Relaxed structures from a DFT study of interstitial Co in Zn2SnO4 (P4122)

They can include metastable forms and reference structures, such as a clean host or a free molecule. Learned potentials proposed many of the starting structures, and made any amorphous part.

A periodic cell (CoO160Sn40Zn80, charge +1, atomic moments summing to 2.1 μB), relaxed in r2SCAN:
281
Lattice="6.133 12.266 -8.6148 6.133 12.266 8.6148 12.266 -6.133 -8.6148" pbc="T T T"
Zn 17.013 6.132 -15.086
O 18.336 7.71 -15.136
O 16.82 3.213 -13.01
O 16.827 6.087 -12.987
O 16.847 9.356 -12.991
Sn 15.332 4.706 -12.93
O 13.832 6.077 -12.868
Zn 18.417 10.888 -12.903
O 13.852 9.338 -12.837
O 19.997 9.363 -12.839
Zn 16.84 7.686 -11.837
O 15.196 4.557 -10.857
Zn 13.679 0.033 -10.813
Sn 13.704 3.076 -10.774
O 12.327 4.566 -10.822
Zn 13.642 6.136 -10.77
Sn 13.695 9.198 -10.768
Sn 19.83 9.194 -10.76
O 12.327 10.704 -10.823
O 15.195 10.686 -10.846
O 18.466 10.701 -10.814
Zn 19.775 12.268 -10.76
O 12.334 1.565 -10.71
O 15.192 1.573 -10.681
O 12.325 7.699 -10.717
O 15.194 7.712 -10.689
O 18.459 7.698 -10.718
O 18.461 13.827 -10.721
O 21.323 13.841 -10.686
Zn 10.707 4.586 -9.699
Zn 16.837 4.581 -9.696
Zn 10.705 10.716 -9.696
Zn 16.841 10.71 -9.69
O 13.845 2.927 -8.698
O 13.835 6.191 -8.671
O 7.714 9.069 -8.696
O 13.843 9.056 -8.701
O 13.837 12.327 -8.676
O 19.965 12.33 -8.666
O 7.708 12.35 -8.659
O 19.974 15.195 -8.702
Zn 12.269 -4.774 -8.614
Co 12.269 -1.52 -8.614
O 10.71 0.043 -8.584
O 13.826 0.045 -8.639
Sn 15.341 1.442 -8.609
Zn 12.266 1.458 -8.613
O 10.699 6.192 -8.561
O 16.833 6.192 -8.56
Zn 12.266 7.508 -8.618
Zn 18.4 7.504 -8.615
Sn 9.202 7.57 -8.618
Sn 15.333 7.566 -8.62
O 10.698 12.337 -8.559
O 16.838 12.328 -8.565
Zn 12.271 13.638 -8.621
Zn 18.4 13.646 -8.617
Sn 15.338 13.701 -8.619
Sn 21.467 13.703 -8.614
O 10.69 2.926 -8.531
O 10.687 9.066 -8.537
O 16.826 9.057 -8.538
O 16.823 15.197 -8.535
Zn 13.806 10.703 -7.561
Zn 7.685 4.578 -7.542
Zn 13.825 4.584 -7.535
Zn 7.689 10.711 -7.543
Zn 19.953 10.705 -7.549
Zn 19.956 16.843 -7.549
Zn 14.141 -1.531 -7.361
O 9.321 -4.548 -6.559
O 12.201 -1.563 -6.508
O 9.344 1.569 -6.546
O 12.201 1.566 -6.517
O 15.478 1.573 -6.54
Sn 10.831 3.076 -6.457
Zn 10.885 6.133 -6.465
Zn 17.022 6.133 -6.461
O 6.073 7.707 -6.517
O 9.336 7.71 -6.548
O 12.2 7.695 -6.524
O 15.475 7.712 -6.547
O 18.339 7.7 -6.511
Sn 4.7 9.207 -6.466
Sn 10.827 9.195 -6.468
Sn 16.97 9.198 -6.47
Zn 10.878 12.255 -6.469
Zn 17.03 12.272 -6.469
O 12.232 13.799 -6.519
O 15.486 13.842 -6.547
O 18.342 13.832 -6.514
O 21.607 13.848 -6.545
O 9.341 13.888 -6.533
Sn 16.976 15.34 -6.466
Zn 17.023 18.402 -6.461
Sn 10.806 -3.085 -6.428
O 9.338 -1.572 -6.365
Zn 10.854 0.033 -6.412
O 9.331 4.55 -6.38
O 12.208 4.568 -6.407
O 15.471 4.557 -6.376
O 6.07 10.712 -6.417
O 9.334 10.694 -6.383
O 12.199 10.696 -6.42
O 15.469 10.686 -6.421
O 18.334 10.703 -6.414
Sn 10.908 15.31 -6.423
O 12.26 16.823 -6.382
O 15.483 16.822 -6.374
O 18.348 16.839 -6.41
O 21.604 16.83 -6.386
Zn 7.688 1.559 -5.383
Zn 13.83 1.557 -5.383
Zn 7.691 7.689 -5.392
Zn 13.821 7.675 -5.404
Zn 7.69 13.831 -5.377
Zn 13.848 13.835 -5.39
Zn 19.962 13.829 -5.397
Zn 19.942 19.957 -5.381
O 10.719 -0.07 -4.35
O 4.544 3.207 -4.394
O 10.681 3.203 -4.391
O 16.821 3.213 -4.385
O 4.559 6.08 -4.366
O 10.691 6.068 -4.37
O 16.83 6.081 -4.358
O 10.672 9.336 -4.399
O 16.806 9.364 -4.389
Sn 15.28 10.836 -4.384
O 10.679 12.212 -4.373
O 10.723 15.46 -4.355
O 16.831 15.47 -4.393
O 16.841 18.344 -4.362
Zn 6.133 -1.374 -4.307
Sn 9.198 -1.429 -4.293
O 7.704 -0.054 -4.25
O 13.855 -0.08 -4.269
Sn 9.189 4.699 -4.31
Sn 15.33 4.703 -4.307
Zn 6.127 4.762 -4.307
Zn 12.261 4.759 -4.306
O 7.693 6.076 -4.256
O 13.829 6.075 -4.251
O 13.81 9.328 -4.261
Sn 9.183 10.83 -4.314
Zn 6.125 10.898 -4.311
Zn 12.236 10.894 -4.33
Zn 18.383 10.895 -4.324
O 7.691 12.215 -4.257
O 13.798 12.214 -4.285
O 16.811 12.188 -4.344
O 19.947 12.202 -4.263
Zn 12.297 17.026 -4.282
Sn 15.345 16.969 -4.305
Zn 18.402 17.025 -4.311
O 10.74 18.352 -4.318
O 7.703 3.204 -4.226
O 13.843 3.202 -4.227
O 7.697 9.338 -4.228
O 19.949 9.357 -4.241
O 13.858 15.469 -4.218
O 19.982 15.47 -4.227
Sn 9.258 16.974 -4.225
O 13.85 18.349 -4.244
Zn 4.587 1.562 -3.239
Zn 10.71 1.566 -3.228
Zn 4.58 7.7 -3.242
Zn 10.666 7.683 -3.248
Zn 16.843 7.7 -3.241
Zn 10.702 13.805 -3.216
Zn 16.846 13.83 -3.239
Zn 10.719 19.98 -3.209
Zn 16.845 19.965 -3.237
O 2.922 4.565 -2.253
O 15.037 10.714 -2.33
Zn 7.509 0.003 -2.154
Sn 7.566 3.069 -2.154
Sn 13.697 3.066 -2.157
O 6.188 4.567 -2.21
O 9.055 4.558 -2.239
O 12.318 4.559 -2.212
O 15.188 4.561 -2.237
Zn 7.506 6.134 -2.155
Zn 13.634 6.121 -2.154
Sn 7.552 9.199 -2.157
Sn 13.618 9.17 -2.196
Sn 19.856 9.183 -2.189
O 6.183 10.703 -2.213
O 9.043 10.691 -2.243
O 12.273 10.691 -2.232
Zn 7.506 12.261 -2.152
Zn 13.578 12.271 -2.18
Sn 13.709 15.332 -2.15
O 9.067 16.815 -2.189
O 12.341 16.835 -2.191
O 15.201 16.819 -2.235
O 2.942 1.588 -2.06
O 6.19 1.571 -2.096
O 9.062 1.579 -2.075
O 6.181 7.697 -2.096
O 9.045 7.711 -2.071
O 12.285 7.665 -2.108
O 18.459 7.71 -2.093
O 15.186 7.751 -2.086
O 18.462 10.705 -2.105
O 9.056 13.841 -2.068
O 12.322 13.839 -2.092
O 15.199 13.834 -2.07
Zn 13.655 18.409 -2.149
O 12.334 19.974 -2.089
O 15.198 19.986 -2.072
Sn 13.703 21.475 -2.15
Zn 16.523 10.735 -1.243
Zn 4.576 4.583 -1.084
Zn 10.701 4.58 -1.084
Zn 16.834 4.584 -1.084
Zn 10.678 10.707 -1.078
Zn 10.735 16.839 -1.051
O 7.712 2.925 -0.083
O 1.579 2.984 -0.086
O 7.693 6.193 -0.053
O 13.829 6.202 -0.065
O 7.704 9.061 -0.086
O 13.841 9.08 -0.118
O 7.7 12.324 -0.053
O 13.847 12.313 -0.067
O 7.708 15.186 -0.077
O 13.846 15.19 -0.081
O 13.835 18.462 -0.052
Sn 3.078 1.455 0.013
O 16.824 6.217 0.04
Zn 6.131 7.51 0
Zn 12.256 7.507 0.003
Sn 9.193 7.568 0
Sn 15.319 7.583 -0.019
Zn 12.271 13.637 0.007
Sn 9.201 13.696 0.004
Sn 15.329 13.704 -0.001
Zn 12.27 19.783 0.002
O 4.552 2.954 0.113
O 4.556 6.184 0.073
O 10.691 6.192 0.055
O 4.557 9.065 0.088
O 10.685 9.061 0.081
O 16.819 9.115 0.086
O 10.702 12.324 0.052
O 10.692 15.187 0.086
O 10.703 18.465 0.058
O 10.684 21.337 0.079
Zn 7.718 4.576 1.071
Zn 7.685 10.704 1.073
Zn 13.814 10.704 1.076
O 6.088 7.714 2.105
O 9.339 7.714 2.07
O 12.205 7.707 2.093
O 9.341 13.844 2.073
O 12.21 13.831 2.099
Zn 4.833 6.144 2.188
Sn 4.702 9.206 2.159
Sn 10.827 9.204 2.153
O 6.075 10.705 2.213
O 9.335 10.694 2.237
O 12.207 10.701 2.209
Zn 10.888 12.266 2.153
Sn 10.835 15.331 2.152
O 9.335 16.82 2.228
O 12.204 16.833 2.208
Zn 10.895 18.406 2.15
O 3.363 4.59 2.335
Zn 7.707 7.703 3.242
Zn 7.695 13.817 3.218
O 10.69 9.347 4.223
Sn 9.199 10.84 4.307
Zn 6.132 10.898 4.312
O 10.702 12.212 4.252
Sn 9.197 16.973 4.289
O 7.71 9.35 4.396
O 7.701 12.22 4.371
O 6.194 10.711 6.414
O 9.059 10.703 6.38
Zn 7.517 12.267 6.468

A periodic cell (CoO160Sn40Zn80, charge +2, atomic moments summing to 2.9 μB), relaxed in r2SCAN:
281
Lattice="6.133 12.266 -8.6148 6.133 12.266 8.6148 12.266 -6.133 -8.6148" pbc="T T T"
Zn 17.034 6.139 -15.08
O 18.347 7.712 -15.135
O 16.828 3.224 -13.008
O 16.837 6.084 -12.982
O 16.822 9.339 -13.004
Sn 15.336 4.714 -12.922
Zn 18.41 10.893 -12.919
O 13.82 6.087 -12.846
O 13.852 9.345 -12.832
O 19.974 9.351 -12.832
Zn 16.862 7.69 -11.854
O 15.195 4.567 -10.851
Zn 13.649 0.028 -10.763
Sn 13.703 3.08 -10.761
O 12.324 4.588 -10.827
Zn 13.634 6.133 -10.764
Sn 13.775 9.186 -10.771
Sn 19.835 9.204 -10.765
O 12.301 10.654 -10.816
O 15.206 10.696 -10.848
O 18.462 10.703 -10.819
Zn 19.781 12.274 -10.766
O 12.325 1.588 -10.708
O 15.198 1.593 -10.677
O 15.195 7.68 -10.682
O 18.458 7.704 -10.706
O 12.237 7.816 -10.719
O 18.464 13.838 -10.711
O 21.343 13.849 -10.682
Zn 10.78 9.441 -10.27
Zn 10.706 4.547 -9.695
Zn 16.841 4.581 -9.695
Zn 16.874 10.703 -9.672
O 13.84 0.079 -8.666
O 13.846 2.945 -8.692
O 13.833 6.183 -8.677
O 7.745 9.038 -8.685
O 13.845 9.047 -8.708
O 7.704 12.35 -8.686
O 13.816 12.342 -8.687
O 19.969 12.328 -8.671
O 19.985 15.192 -8.695
Zn 12.25 -4.734 -8.616
O 10.704 0.059 -8.555
Zn 12.266 1.384 -8.611
Sn 15.336 1.456 -8.604
Zn 18.401 7.509 -8.609
Sn 15.341 7.555 -8.596
O 16.832 12.323 -8.562
O 10.698 12.447 -8.613
Zn 18.404 13.64 -8.618
Sn 15.338 13.698 -8.606
Sn 21.47 13.701 -8.612
Co 12.282 13.757 -8.565
O 10.686 2.922 -8.522
O 10.697 6.131 -8.524
O 16.838 6.187 -8.546
Zn 12.285 7.43 -8.514
Sn 9.179 7.48 -8.531
O 10.713 8.904 -8.451
O 16.819 9.054 -8.528
O 16.816 15.193 -8.54
Zn 13.81 10.714 -7.551
Zn 13.828 -1.518 -7.52
Zn 7.697 4.544 -7.529
Zn 13.834 4.565 -7.51
Zn 7.712 10.72 -7.548
Zn 19.947 10.712 -7.546
Zn 19.967 16.838 -7.548
O 9.345 -4.548 -6.542
Sn 10.839 -3.057 -6.465
Zn 10.904 0.011 -6.461
O 9.338 1.577 -6.537
O 12.213 1.574 -6.509
O 15.481 1.593 -6.532
Sn 10.836 3.069 -6.452
O 6.084 7.709 -6.518
O 9.333 7.69 -6.486
O 12.214 7.686 -6.455
O 15.472 7.708 -6.532
O 18.344 7.704 -6.504
Sn 4.707 9.212 -6.462
Sn 16.963 9.204 -6.456
Zn 10.895 12.261 -6.487
Zn 17.023 12.264 -6.46
O 12.209 13.846 -6.518
O 15.468 13.838 -6.546
O 18.341 13.829 -6.525
O 9.342 13.853 -6.513
O 21.613 13.855 -6.545
Sn 16.966 15.323 -6.473
Zn 17.03 18.373 -6.503
O 9.334 -1.574 -6.378
O 12.208 -1.556 -6.398
O 9.332 4.55 -6.363
O 12.216 4.565 -6.386
O 15.487 4.569 -6.362
Zn 10.895 6.12 -6.409
Zn 17.033 6.139 -6.44
Sn 10.837 9.189 -6.419
O 6.088 10.708 -6.42
O 9.356 10.691 -6.386
O 12.2 10.701 -6.415
O 15.461 10.687 -6.384
O 18.339 10.7 -6.404
Sn 10.831 15.351 -6.433
O 12.214 16.843 -6.391
O 15.462 16.806 -6.393
O 18.347 16.817 -6.424
O 21.609 16.834 -6.377
Zn 7.698 1.56 -5.388
Zn 13.831 1.569 -5.378
Zn 7.673 7.7 -5.353
Zn 7.678 13.837 -5.362
Zn 13.829 13.814 -5.388
Zn 19.958 13.848 -5.4
Zn 19.972 19.946 -5.395
Zn 13.84 7.691 -5.342
Zn 6.186 -1.383 -4.368
O 10.707 -0.053 -4.356
O 10.684 3.207 -4.383
O 16.848 3.219 -4.374
O 4.563 3.297 -4.429
O 4.562 6.108 -4.37
O 10.684 9.348 -4.365
O 16.821 9.348 -4.388
O 10.699 12.217 -4.372
O 16.822 12.212 -4.366
O 10.688 15.483 -4.374
O 16.82 15.452 -4.402
O 10.711 18.348 -4.35
O 16.846 18.263 -4.431
Sn 9.222 -1.429 -4.32
Sn 9.194 4.695 -4.294
Sn 15.344 4.705 -4.29
Zn 6.13 4.798 -4.311
Zn 12.275 4.753 -4.287
O 10.699 6.063 -4.331
O 16.849 6.079 -4.337
Sn 9.197 10.848 -4.31
Sn 15.325 10.838 -4.311
Zn 6.134 10.892 -4.309
Zn 12.259 10.902 -4.3
Zn 18.385 10.907 -4.306
O 7.693 12.215 -4.252
O 13.826 12.21 -4.253
O 19.943 12.239 -4.255
Sn 15.321 16.923 -4.325
Sn 9.201 16.98 -4.294
Zn 12.265 17.029 -4.297
Zn 18.422 16.966 -4.333
O 7.709 -0.06 -4.228
O 13.835 -0.047 -4.246
O 7.696 3.195 -4.215
O 13.858 3.212 -4.213
O 7.697 6.074 -4.235
O 13.843 6.072 -4.232
O 13.839 9.348 -4.216
O 7.708 9.352 -4.221
O 19.999 9.35 -4.224
O 13.832 15.46 -4.224
O 19.979 15.484 -4.222
O 13.863 18.348 -4.229
Zn 16.852 19.835 -3.414
Zn 4.547 1.794 -3.291
Zn 10.726 1.569 -3.235
Zn 4.577 7.718 -3.229
Zn 10.706 7.689 -3.215
Zn 16.827 7.711 -3.229
Zn 10.709 13.826 -3.232
Zn 16.845 13.817 -3.227
Zn 10.718 19.965 -3.229
O 2.938 4.569 -2.253
Sn 7.561 3.065 -2.155
O 6.178 4.548 -2.205
O 9.049 4.551 -2.226
O 12.334 4.568 -2.196
O 15.211 4.557 -2.223
Sn 7.566 9.207 -2.151
Sn 19.83 9.237 -2.158
O 6.192 10.707 -2.204
O 9.055 10.7 -2.237
O 12.325 10.708 -2.203
O 15.19 10.697 -2.236
O 18.459 10.73 -2.214
Zn 7.509 12.27 -2.153
Zn 13.647 12.268 -2.153
Sn 13.698 15.323 -2.152
O 9.059 16.829 -2.229
O 12.32 16.819 -2.208
O 15.189 16.829 -2.246
Zn 13.627 18.369 -2.154
O 15.344 22.894 -2.229
Zn 7.64 0.019 -2.149
O 6.15 1.528 -2.09
O 2.95 1.591 -2.053
O 9.057 1.582 -2.072
Sn 13.71 3.069 -2.147
Zn 7.503 6.132 -2.141
Zn 13.648 6.138 -2.145
O 6.194 7.704 -2.096
O 9.057 7.717 -2.064
O 12.326 7.704 -2.091
O 15.192 7.722 -2.064
O 18.456 7.74 -2.102
Sn 13.696 9.208 -2.148
O 9.058 13.847 -2.07
O 12.324 13.828 -2.099
O 15.197 13.847 -2.064
O 12.366 19.956 -2.103
Sn 13.721 21.459 -2.126
O 15.344 20.084 -2.023
Zn 4.699 -0.278 -1.851
Zn 4.568 4.61 -1.063
Zn 10.708 4.578 -1.085
Zn 16.849 4.578 -1.065
Zn 10.701 10.712 -1.097
Zn 16.836 10.719 -1.086
Zn 10.701 16.851 -1.085
O 7.705 2.92 -0.088
O 1.56 2.972 -0.086
O 7.715 9.072 -0.075
O 13.837 9.063 -0.075
O 7.711 15.192 -0.076
O 13.838 15.181 -0.079
O 13.811 18.424 -0.075
O 7.695 6.2 -0.048
O 13.834 6.199 -0.047
O 16.839 6.203 0.049
Zn 6.131 7.526 0.003
Zn 12.268 7.509 -0.006
Sn 9.195 7.573 0.001
Sn 15.333 7.573 0.002
O 7.702 12.329 -0.044
O 10.699 12.334 0.029
O 13.825 12.33 -0.043
Zn 12.268 13.647 -0.01
Sn 9.195 13.706 -0.004
Sn 15.336 13.692 0.006
Zn 12.258 19.782 0.002
Sn 3.027 1.508 0.054
O 4.547 2.971 0.108
O 4.569 6.213 0.067
O 10.696 6.199 0.051
O 4.565 9.077 0.096
O 10.685 9.074 0.086
O 16.82 9.071 0.083
O 10.69 15.192 0.075
O 10.706 18.462 0.052
O 10.705 21.327 0.08
Zn 7.682 4.579 1.072
Zn 7.681 10.713 1.069
Zn 13.835 10.709 1.063
O 6.083 7.709 2.111
O 9.339 7.734 2.077
O 12.207 7.701 2.111
Sn 10.841 9.198 2.139
Zn 10.891 12.263 2.072
O 9.366 13.822 2.092
O 12.179 13.818 2.14
Sn 10.833 15.355 2.126
Zn 10.9 18.416 2.148
Zn 4.761 6.147 2.162
Sn 4.71 9.211 2.165
O 6.098 10.705 2.236
O 12.198 10.724 2.217
O 9.332 16.831 2.222
O 12.212 16.841 2.2
O 3.205 4.571 2.252
O 9.379 10.745 2.25
Zn 7.692 7.68 3.231
Zn 7.689 13.839 3.234
O 10.698 9.339 4.222
Sn 9.187 10.834 4.291
Zn 6.134 10.89 4.328
Sn 9.179 17.024 4.285
O 7.74 9.335 4.421
O 7.718 12.218 4.403
O 10.717 12.179 4.597
O 6.243 10.706 6.436
Zn 7.46 12.316 6.472

A periodic cell (CoO64Sn16Zn32, charge +3), relaxed in HSE06 with forces of up to 0.13 eV/Å left:
113
Lattice="6.133 6.133 -8.6148 6.133 -6.133 -8.6148 -6.133 6.133 -8.6148" pbc="T T T"
Zn 4.751 6.138 -23.729
O 4.54 3.286 -21.668
O 4.545 6.034 -21.67
Zn 6.138 4.757 -21.578
O 7.671 3.221 -21.412
Zn 4.567 7.587 -20.625
O 2.926 4.583 -19.491
Sn 7.546 3.112 -19.363
O 6.174 4.588 -19.436
O 2.959 1.613 -19.239
O 6.122 1.584 -19.152
O 9.011 1.629 -19.244
O 3.078 7.849 -19.221
Zn 4.566 4.616 -18.302
O 1.611 0.113 -17.266
O 7.56 2.906 -17.27
O 1.607 2.998 -17.3
O 1.539 6.196 -17.283
O 1.596 9.046 -17.285
O 10.632 0.107 -17.176
O 7.52 0.241 -17.244
O 4.703 0.326 -17.22
Sn 3.042 1.533 -17.161
Sn 9.153 1.486 -17.185
Co 6.114 1.59 -17.194
O 4.681 2.92 -17.112
O 4.541 6.157 -17.102
Sn 3.034 7.51 -17.124
Zn 1.544 4.612 -16.107
O 6.078 1.599 -15.258
Zn -1.397 6.151 -15.151
Zn 4.747 0.007 -15.065
O -0.078 1.613 -15.133
O 3.224 1.617 -15.131
O 9.312 1.639 -15.145
Sn -1.451 3.098 -15.067
O -0.114 7.705 -15.09
O 3.18 7.708 -15.083
Sn -1.458 9.231 -15.109
O -0.078 10.708 -15.066
O 3.209 -1.552 -14.962
O 6.027 -1.553 -14.993
O 9.287 -1.573 -15.017
Sn 4.701 3.103 -15.017
O -0.099 4.612 -14.988
Zn 4.753 6.151 -14.991
O 3.199 4.558 -14.943
O 6.074 4.578 -14.944
Zn 1.545 1.579 -13.98
Zn 7.673 1.587 -13.995
Zn 1.517 7.708 -13.965
O 4.514 -2.897 -12.958
Sn 9.142 -1.414 -12.961
O 4.542 -0.035 -12.961
O -1.579 3.228 -12.997
O 4.558 3.22 -12.967
Zn 0.037 4.763 -12.952
Sn 3.043 -1.402 -12.896
Zn 6.1 -1.353 -12.894
O 7.685 -0.02 -12.853
Sn -3.077 4.712 -12.905
Sn 3.069 4.72 -12.886
Zn 6.131 4.77 -12.851
O 4.559 6.077 -12.894
O 7.712 -2.922 -12.808
O 1.54 -0.035 -12.84
O 1.581 3.236 -12.798
O 7.735 3.22 -12.777
O 1.561 6.088 -12.799
O -1.558 6.069 -12.588
Zn -1.613 7.944 -11.884
Zn 4.584 1.56 -11.809
Sn 7.566 -3.023 -10.752
O 2.887 -1.56 -10.832
O 6.184 -1.556 -10.812
Zn 1.343 0.029 -10.751
Zn 7.484 -0.007 -10.754
O -3.05 4.51 -10.815
O 0.025 4.54 -10.775
O 2.909 4.596 -10.81
O 6.252 4.581 -10.754
O 6.194 -4.512 -10.662
O 2.898 1.577 -10.663
O 6.237 1.582 -10.706
O -0.04 1.711 -10.699
Sn 1.492 3.078 -10.746
Sn 7.591 3.07 -10.717
Zn 1.475 6.177 -10.737
Zn -1.46 5.847 -10.448
Zn -1.49 3.303 -10.237
Zn 4.556 -1.528 -9.7
Zn 4.592 4.596 -9.663
O 1.546 0.079 -8.657
O 1.564 2.952 -8.692
Zn 6.108 -4.731 -8.598
O 4.54 0.098 -8.586
Zn 6.114 1.41 -8.612
Sn 3.041 1.455 -8.598
O 4.481 -3.155 -8.501
Zn -0.002 1.336 -8.489
O 4.535 2.932 -8.538
O -1.574 2.791 -8.412
Zn 1.523 -1.514 -7.487
Zn -4.554 4.588 -7.538
Zn 1.472 4.625 -7.542
O 3.213 1.571 -6.531
O -0.08 1.578 -6.423
Sn -1.458 3.069 -6.387
O 3.221 -1.503 -6.329
Zn 1.559 1.564 -5.345
O 1.591 -0.049 -4.17
Zn -1.571 1.596 -3.186
Zn 1.335 0.058 -2.112

A periodic cell (CoO64Sn16Zn32, charge +2, net moment 3 μB), relaxed in HSE06 with forces of up to 0.14 eV/Å left:
113
Lattice="6.133 6.133 -8.6148 6.133 -6.133 -8.6148 -6.133 6.133 -8.6148" pbc="T T T"
Zn 4.763 6.139 -23.728
O 4.541 3.287 -21.672
O 4.551 6.035 -21.661
Zn 6.14 4.75 -21.565
O 7.68 3.232 -21.418
Zn 4.57 7.588 -20.617
O 2.917 4.587 -19.493
Sn 7.548 3.1 -19.362
O 6.169 4.582 -19.423
O 2.947 1.623 -19.253
O 6.149 1.57 -19.304
O 9.036 1.628 -19.26
O 3.073 7.849 -19.218
Zn 4.549 4.605 -18.282
O 1.567 0.125 -17.271
O 7.677 0.12 -17.277
O 1.553 2.991 -17.307
O 7.689 2.972 -17.294
O 1.539 6.198 -17.281
O 1.589 9.05 -17.283
O 10.675 0.113 -17.17
O 4.55 0.221 -17.216
Sn 3.021 1.537 -17.158
Co 6.132 1.523 -17.151
Sn 9.176 1.48 -17.194
O 4.526 2.997 -17.076
O 4.541 6.175 -17.105
Sn 3.032 7.518 -17.121
Zn 1.545 4.6 -16.109
Zn 4.73 0.016 -15.076
O -0.081 1.612 -15.106
O 3.194 1.616 -15.116
O 6.045 1.603 -15.087
O 9.317 1.639 -15.141
Sn -1.452 3.095 -15.057
Zn -1.397 6.146 -15.149
O -0.111 7.701 -15.086
O 3.178 7.718 -15.083
Sn -1.452 9.23 -15.108
O -0.07 10.704 -15.06
O 3.2 -1.556 -14.958
O 9.305 -1.577 -15.01
O 6.034 -1.547 -15.004
Sn 4.684 3.103 -15.018
O -0.098 4.61 -14.984
O 6.071 4.582 -14.955
Zn 4.752 6.149 -14.998
O 3.184 4.575 -14.934
Zn 1.542 1.58 -13.968
Zn 7.668 1.592 -13.973
Zn 1.52 7.712 -13.952
O 4.521 -2.892 -12.968
Sn 9.151 -1.415 -12.96
O 4.537 -0.039 -12.953
O -1.584 3.225 -12.988
O 4.547 3.235 -12.959
Sn 3.041 -1.401 -12.896
Zn 6.102 -1.341 -12.906
Sn 3.071 4.722 -12.887
Zn 0.036 4.769 -12.947
Zn 6.129 4.766 -12.863
O 4.562 6.081 -12.904
O 7.712 -2.915 -12.819
O 1.535 -0.035 -12.829
O 7.696 -0.025 -12.84
O 1.574 3.237 -12.793
O 7.734 3.228 -12.771
O 1.566 6.084 -12.805
O -1.566 6.057 -12.598
Zn -1.588 7.942 -11.891
Zn 4.585 1.567 -11.824
Sn 7.562 -3.026 -10.762
O 2.894 -1.557 -10.841
O 6.181 -1.554 -10.819
Zn 7.484 -0.009 -10.752
O -3.066 4.508 -10.82
O 0.022 4.537 -10.778
O 2.923 4.58 -10.82
O 6.247 4.583 -10.76
O 6.19 -4.509 -10.692
Zn 1.342 0.016 -10.744
O 2.904 1.576 -10.664
O 6.237 1.584 -10.707
O -0.039 1.711 -10.695
Sn 1.492 3.079 -10.746
Sn 7.588 3.078 -10.716
Zn 1.486 6.181 -10.733
Zn -1.453 5.869 -10.445
Zn -1.498 3.326 -10.236
Zn 4.553 -1.543 -9.701
Zn 4.592 4.611 -9.66
O 1.549 0.086 -8.658
O 1.566 2.934 -8.694
Zn 6.109 -4.703 -8.601
O 4.545 0.093 -8.587
Zn 6.114 1.41 -8.613
Sn 3.048 1.451 -8.599
O 4.524 -3.164 -8.495
Zn -0.002 1.341 -8.493
O 4.539 2.934 -8.538
O -1.579 2.8 -8.416
Zn 1.531 -1.525 -7.5
Zn -4.551 4.61 -7.546
Zn 1.505 4.611 -7.547
O 3.216 1.572 -6.532
O -0.081 1.585 -6.427
Sn -1.456 3.081 -6.395
O 3.227 -1.5 -6.327
Zn 1.557 1.566 -5.346
Sn 3.052 -1.42 -4.29
O 1.586 -0.049 -4.179
Zn -1.571 1.599 -3.201
Zn 1.331 0.063 -2.112
